HSE06 on r²SCAN geometries predicts that an In atom (bonded to 5 O; 3.92 Å from the defect) at interstitial H (charge -1; as H on metal; nearest metals Zn at 1.6 Å, Zn at 1.7 Å, In at 3.2 Å, In at 3.2 Å and Ga at 3.3 Å) in amorphous InGaZnO4 (remark: such values missed their lab check, which had only other elements; a learned potential made the glass; usually not the lowest form at this charge) has a QCC C_Q for In-115 of -264 MHz.